Q: What does HSE give for cobalt replacing indium in cubic In₂O₃ (charge -1, spin 3/2, on the In site with 6 O at a mean 2.19 Å, about C2 symmetry, nucleus: In with 6 O at 2.11 to 2.25 Å, 3.83 Å from the atom with the most spin, mean of 2 alike) (remark: rough, as it's sensitive to the k-mesh; the isotropic part lacks core polarization)?
A: The isotropic ¹¹⁵In hyperfine coupling a is 7.86 MHz and the axial ¹¹⁵In hyperfine coupling b (A∥ = a + 2b) is 0.50 MHz.

Q: What does LAK on r²SCAN geometries give for an O atom (bonded to 3 In; to 4 In without the defect; 2.64 Å from the defect) at an O vacancy (charge +2; the missing O was bonded to 4 In; nearest metals In at 2.3 Å, In at 2.5 Å, In at 2.5 Å, In at 3.1 Å and In at 3.6 Å) in amorphous 10:1:1 indium-gallium-zinc oxide (remark: such values missed their lab check; a learned potential made the glass; the sign means little, as η is near 1)?
A: The quadrupole coupling C_Q of ¹⁷O is -3.63 MHz.